DFT results

We ran r²SCAN+rVV10 on Ba5P5Br3 in C2/m and found that its formation energy is -1.65 eV per atom.

When monoclinic ordered Zr$_{0.5}$Ti$_{1.5}$Ni in C2/m, No. 12 is calculated with r²SCAN, the electrons per atom (filled shells, Zr 4d) is 3.3, the band centre from the Fermi level (filled shells, Zr 4d) is -2.20 eV, the electrons per atom (filled shells, Ti 3d) is 3.0, the band centre from the Fermi level (filled shells, Ti 3d) is -1.50 eV, the electrons per atom (filled shells, Ni 3d) is 8.8 and the band centre from the Fermi level (filled shells, Ni 3d) is -2.49 eV.

We ran r²SCAN on orthorhombic RuY$_2$La in Pnma, No. 62 and found that its plasma frequency is 1.94 eV, its rms Fermi velocity is 2.12 ×10⁵ m/s, its resistivity times mean free path is 30.1 ×10⁻¹⁶ Ω m², its lowest plasma frequency is 1.74 eV, its highest plasma frequency is 2.17 eV and its resistivity times mean free path along best axis is 25.9 ×10⁻¹⁶ Ω m².

When orthorhombic CaLi$_3$P$_2$ in Immm, No. 71 is calculated with r²SCAN, the electron density of states mass is 1.8 m_e, the effective density of conduction states at 300 K is 5.9e+19 per cm³, the distance to the next conduction band is 1.45 eV, the hole mass is 0.62 m_e, the hole density of states mass is 1.5 m_e and the effective density of valence states at 300 K is 4.7e+19 per cm³.

When tetragonal Ni$_9$TiAs$_2$ in P4/mmm, No. 123 is calculated with r²SCAN, the magnetisation is 0.075 T and the spin polarisation at Fermi level is 26 %.

We ran r²SCAN on tetragonal PdCuOSe in P4/nmm, No. 129 and found that its reflectance (450 nm) is 53 %, its reflectance (550 nm) is 44 %, its reflectance (633 nm) is 48 % and its reflectance (650 nm) is 49 %.

We ran r²SCAN on tetragonal ordered Mg$_{2.5}$Zn$_{0.5}$Pd$_2$ in P4/mmm, No. 123 and found that its nearest neighbours (Mg–Pd) is 2.72 Å and its nearest neighbours (Mg–Zn) is 2.82 Å.

When C10H22N4S2 in P21/c is calculated with HSE06, the calculated band gap is 5.32 eV.